Calculated properties

Calculations on InGaAs2 (Cm) (-0.8% uniaxial strain along [010]) with LDA yield a volume of 24.7 Å³ per atom.
Calculations on Pt2GeSi (P4/mmm) (at 8 GPa) with GGA-PBE (remark: doubtful) yield a lattice constant a of 2.996 Å and a lattice constant c of 6.659 Å.
Calculations on fluorite-type LaH2 (Fm-3m, cubic) (+1.5% axial strain in the [001] direction) with PET-OMAD-S (machine-learned potential) (remark: without LO-TO splitting) yield a highest zone-center phonon of 849 cm⁻¹.
With GGA-PBEsol, we obtain for TaNbC2 (R-3m) a lattice constant a of 3.142 Å, a lattice constant c of 15.40 Å, a density of 11.27 g/cm³ and a mean distance to the nearest neighbour of 2.218 Å.